Calculated properties

orthorhombic Rb2Se3 (rubidium selenide) (#36) | r²SCAN+rVV10 | ρ_calc 4.10 g/cm^3 | E_compound − E_competing phases -39 meV atom⁻¹ | energy of cohesion 2.92 eV atom⁻¹
La2Ni2Ag (Cmmm) | r2SCAN | formation enthalpy -0.29 eV atom⁻¹
Ge3Te4 (C2/m) | HSEsol | mean atomic volume 30.0 Å³ per atom
monoclinic HgGa4As4Se (#8) | r2SCAN | modulus of rigidity 38 GPa | Young's modulus (Y) 95 GPa